DFT results

Within r2SCAN, Zr substituting for Ti (site 1 of 2) in Ti2AlC (space group R3m) (1 in 14) is found to have a density of states within about 0.4 eV of the Fermi level of 0.407 states/eV per atom.

A neutral Ir-on-Al antisite (8-fold site) in Ru2IrNiAl4 (space group R-3m) (32-atom cell, from the pure elements) was studied in BLYP (remark: doubtful: it includes the strain energy of another functional's geometry), where its formation energy equals 2.8 eV.

The (110) face of tetragonal La3AuGa2 (space group P4/mmm) (thickness t = 5.3 Å) was studied in r2SCAN, where its density of states within about 0.2 eV of the Fermi level equals 1.177 states/eV per atom.

monoclinic La8P4S3 (space group C2/m) was studied in r2SCAN, where its mean distance from S to its 6 nearest neighbours equals 2.993 Å.

Within PBEsol, a neutral Li antisite on the Rh site in full-Heusler LiRhGa2 (pure-element reservoirs, 64-atom supercell) (remark: doubtful) is found to have a formation energy of 1.3 eV.

Within PET-OMat-S (machine-learned potential), the (100) face of tetragonal FeCo5Zn2 (space group I4/mmm) (thickness t = 9.8 Å) is found to have a surface energy of 1.9 J/m2.

The (11-20) face of rhombohedral Sc2Pd3Sn2 (space group R3m) (thickness t = 9.1 Å) was studied in HISS, where its calculated band gap equals 0.0 eV.

Within HSE06, a S-on-As substitution in tetragonal CuAl3As2Se2 (space group P-4m2) (substituted fraction x = 1/8) is found to have a calculated widest gap near the Fermi level of 1.695 eV and a calculated gap between filled and empty levels of 0.000 eV.

Within HSE06, a Pb-on-Mg substitution in tetragonal MgZr2In (space group P4/mmm) (substituted fraction x = 1/8) is found to have a density of states within about 0.4 eV of the Fermi level of 0.644 states/eV per atom.

A Si-on-P substitution in monoclinic CaSnP2O8 (space group C2/m) (substituted fraction x = 1/6) was studied in PBEsol, where its net spin moment of the cell equals 1 μB and its largest spin moment on one atom equals 0.398 μB.

The (100) surface of LaPt2Zn2 (space group I4/mmm) (4.0 Å film) was studied in HSE06 (remark: doubtful: it includes the strain energy of another functional's geometry), where its surface energy equals 1.2 J/m2.

Within PBEsol, monoclinic Zr4IrPtNi2Ge8 (space group Cm) is found to have a volume of 17 Å³/atom.

The (001) face of orthorhombic LiCaSb (space group Pnma) (thickness t = 8.2 Å) was studied in r2SCAN, where its surface energy equals 0.8 J/m2.

monoclinic Sn2GeSi (space group Pm) was studied in r2SCAN, where its shortest distance between two atoms other than H equals 2.457 Å.

Within r2SCAN, a Cr-on-vanadium substitution (site 1 of 3) in monoclinic TiV3O8 (space group Pm) (substituted fraction x = 1/6) is found to have a lattice constant a of 5.363 Å, a lattice constant b of 3.637 Å, a lattice constant c of 8.932 Å, a mean distance from the doped site to its 5 nearest neighbours of 1.892 Å and a change in volume per atom of -7.371 %.

Within PET-OMAD-S (machine-learned potential), tetragonal SrPd4Si2 (space group P42/mnm) is found to have a formation energy of -0.8 eV/atom.

A N-on-C substitution (site 2 of 3) in rhombohedral Ti4VAl2C3 (space group R3m) (substituted fraction x = 1/12) was studied in r2SCAN+D3(BJ), where its density of states within about 0.4 eV of the Fermi level equals 0.381 states/eV per atom.

An In-on-Ga substitution in tetragonal MnCu2Ga (space group P4/mmm) (substituted fraction x = 1/8) was studied in r2SCAN, where its density of states within about 0.4 eV of the Fermi level equals 0.377 states/eV per atom, its spin polarisation near the Fermi level equals -0.20 %, its net spin moment of the cell equals 0.139 μB and its largest spin moment on one atom equals 3.701 μB.

Within PBEsol, monoclinic Ag4Hg2SeSI4 (space group Cm) (remark: doubtful: two programs disagree under PBEsol) is found to have a hole mass (harmonic mean over directions) of 1.372 m_e.

The (001) face of monoclinic Fe5C2 (space group C2/c) (thickness t = 7.3 Å) was studied in PBEsol+DMFT, where its largest lasting moment of a d shell in the paramagnet equals 2.284 μB and its largest instantaneous moment of a d shell equals 2.621 μB.

Within r2SCAN, the (110) surface of VIr8 (space group I4/mmm) (11.4 Å film) is found to have a work function of 5.3 eV.

Within r2SCAN+rVV10, the (11-20) face of rhombohedral SrPd2Al (space group R-3m) (thickness t = 8.7 Å) is found to have a calculated band gap of 0.0 eV.

Within vdW-DF-C09, Ba2CaMgPt4Ga4 (space group C2/m) (remark: doubtful: it includes the strain energy of another functional's geometry) is found to have a formation energy of -0.8 eV/atom.

hexagonal Mo2CSi (space group P-6m2) was studied in PET-MAD-S 1.6 (machine-learned potential), where its elastic constant C44 equals 172.6 GPa, its Poisson's ratio (Hill average) equals 0.270, its longitudinal speed of sound in a polycrystal equals 7.510 km/s, its transverse speed of sound in a polycrystal equals 4.213 km/s and its elastic Debye temperature equals 602.5 K.

tetragonal Au8SiGeO8 (space group P-4) was studied in PBEsol, where its hole mass (harmonic mean over directions) equals 1.157 m_e, its shear modulus (Hill average) equals 8.77 GPa, its Young's modulus (Hill average) equals 25.45 GPa, its highest zone-centre vibration of the computed cell equals 854.9 cm⁻¹, its energy of mixing from Au4SiO4 and Au4GeO4 in the P42/n structure equals -0.304 meV/atom and its Poisson's ratio (Hill average) equals 0.451.

tetragonal Zr2MoSi2 (space group P4/mbm) was studied in PBEsol, where its density of states within about 0.4 eV of the Fermi level equals 0.408 states/eV per atom.

A neutral Ca antisite on the Ta site (site 2 of 2) in rhombohedral Ca3TaO6 (space group R-3) (40-atom supercell) was studied in BEEF-vdW, where its density of states within about 0.4 eV of the Fermi level equals 1.056 states/eV per atom.

Within r2SCAN+D3(BJ), a two-dimensional structure of orthorhombic NbGeTe4 (space group Cmc21) (layer count 2) is found to have a mean distance to the nearest neighbour of 2.736 Å, a height between the outermost atoms of 15.33 Å and a mean spacing of the layers of 8.092 Å.

A neutral H interstitial defect in monoclinic Ga2Si2O7 (space group C2/m) (pure-element reservoirs, 33-atom supercell) was studied in LDA (remark: doubtful: it includes the strain energy of another functional's geometry), where its formation energy equals 1.1 eV.

Within MACE-MPA-0 (machine-learned potential), the (010) surface of SrSiO3 (space group Pna21) (16.9 Å film) is found to have a surface energy of 0.7 J/m2.

trigonal Mg3RhPt2 (space group P-3m1) was studied in rev-vdW-DF2, where its density of states within about 0.4 eV of the Fermi level equals 0.253 states/eV per atom.

The (110) surface of Fr5Br2I3 (space group C2/m) (15.2 Å film) was studied in HSE06, where its mean distance to the nearest neighbour equals 3.671 Å, its distance between the film's outermost nuclei equals 14.45 Å and its shortest distance between two atoms equals 3.416 Å.